At the r2SCAN level, Hf₅P₄ (hafnium phosphide) (I4/m) shows a volume of 20.9 Å³ per atom.
According to PET-OMat-S (machine-learned potential), Li₃BrI₂ (Imm2) has a lowest optical phonon at the zone centre (negative if imaginary) of 41.99 cm⁻¹.